Computed values

## hydroxylated bixbyite In2O3(111) with 3.4×10¹⁴ cm⁻² bridging OH groups, reaction O-SnI3* + H2O → O-SnI2(OH)* + HI (co-reactant's ligand exchange; following O-H* + SnI4 → O-SnI3* + HI; the grafted Sn is bonded to one O and one OH of the surface), 1.78 nm² cell
r2SCAN+rVV10 results
product-state bond length of the newly formed Sn–O bond: 2.00 Å

## hydroxylated (010) surface of β-Ga2O3 with terminal and bridging OH densities of 5.8 and 5.8 nm⁻², respectively, reaction O-H* + Sn(iPr)(NMe2)3 → O-Sn(iPr)(NMe2)2* + HNMe2 (first ligand exchange), 1.37 nm² cell
r2SCAN+rVV10 results
product-state bond length of the newly formed Sn–O bond: 1.97 Å